Calculated properties

Q: What does GGA-PBEsol give for antiperovskite AlGd<sub>3</sub>C ((001) in-plane biaxial strain of -3.6%)?
A: The density ρ is 7.755 g/cm³, the mean nearest-neighbor separation is 2.569 Å, the d<sub>min</sub>(Gd–first shell) is 2.349 Å, the maximum first-shell bond length around gadolinium is 2.478 Å and the relative change in the (001) interplanar spacing is 1.722 %.

Q: What does r²SCAN give for hexagonal barium fluoride?
A: The density ρ is 5.773 g/cm³, the mean nearest-neighbor separation is 2.679 Å, the a-axis lattice constant is 4.403 Å, the lattice constant c is 6.009 Å and the minimum nearest-neighbour distance for Ba is 2.542 Å.
Experimentally, BaF2 (phase not stated) has a density of 4.89 g/cm³ (cubic).

Q: What does r²SCAN give for rhombohedral Zn<sub>5</sub>Mg<sub>2</sub>Te<sub>7</sub> (#160)?
A: The density ρ is 5.015 g/cm³, the mean nearest-neighbor separation is 2.673 Å, the a-axis lattice constant is 4.378 Å, the lattice constant c is 75.93 Å and the average Te-site bond length (4 nearest neighbors) is 2.692 Å.

Q: What does r²SCAN give for tetragonal Ga<sub>2</sub>AgCaGe (#107)?
A: The density ρ is 5.902 g/cm³, the mean nearest-neighbor separation is 2.714 Å, the a-axis lattice constant is 4.200 Å, the lattice constant c is 11.49 Å and the average Ag-site bond length (5 nearest neighbors) is 2.613 Å.

Task: estimate the r²SCAN result for trigonal B<sub>3</sub>P<sub>2</sub>N (#156).
Answer: density ρ 3.080 g/cm³, mean nearest-neighbor separation 1.767 Å, a-axis lattice constant 3.028 Å, lattice constant c 14.72 Å and average N-site bond length (4 nearest neighbors) 1.753 Å

Q: What does GGA-PBEsol give for trigonal Pd<sub>3</sub>Ge<sub>2</sub> (#164)?
A: The density ρ is 9.631 g/cm³, the mean nearest-neighbor separation is 2.525 Å, the a-axis lattice constant is 4.173 Å, the lattice constant c is 5.312 Å and the mean distance between the Pd site and its first-shell neighbors is 2.802 Å.

Q: What does r²SCAN give for cubic tungsten dioxide (#225) ((001) in-plane biaxial strain of +0.5%)?
A: The density ρ is 12.16 g/cm³, the mean nearest-neighbor separation is 2.124 Å, the d<sub>min</sub>(W–first shell) is 2.124 Å, the maximum first-shell bond length around tungsten is 2.124 Å and the relative change in the (001) interplanar spacing is -0.963 %.
Measurements on unstrained WO2 (P21/c) find a density of 11.05 g/cm³.

Q: What does r²SCAN give for Hf3Pd2Zn (P4mm)?
A: The density ρ is 12.56 g/cm³, the mean nearest-neighbor separation is 2.796 Å, the a-axis lattice constant is 3.271 Å, the lattice constant c is 10.06 Å and the mean distance between the Hf site and its first-shell neighbors is 3.072 Å.

Q: What does r²SCAN give for Nb2WB6 (R-3m)?
A: The density ρ is 8.846 g/cm³, the mean nearest-neighbor separation is 1.967 Å, the a-axis lattice constant is 5.320 Å, the lattice constant c is 9.982 Å, the mean bond length at the Nb site for 12-fold coordination is 2.435 Å and the mean bond length at the W site for 12-fold coordination is 2.427 Å.

Q: What does r²SCAN give for K2PbSnCl6 (R3, No. 146)?
A: The density ρ is 3.114 g/cm³, the mean nearest-neighbor separation is 2.804 Å, the a-axis lattice constant is 7.826 Å, the lattice constant c is 18.60 Å and the average K-site bond length (6 nearest neighbors) is 3.175 Å.

Task: estimate the r²SCAN result for rhombohedral BeHg<sub>6</sub>S<sub>2</sub>Se<sub>5</sub> (#160).
Answer: density ρ 7.423 g/cm³, mean nearest-neighbor separation 2.522 Å, a-axis lattice constant 4.204 Å, lattice constant c 73.29 Å and average Be-site bond length (4 nearest neighbors) 2.419 Å

Task: estimate the GGA-PBEsol result for monoclinic CaGeS<sub>2</sub> (#6).
Answer: density ρ 3.420 g/cm³, mean nearest-neighbor separation 2.563 Å, a-axis lattice constant 3.972 Å, b lattice parameter 3.875 Å, lattice constant c 5.576 Å and conventional unit-cell parameter β 90.40 degrees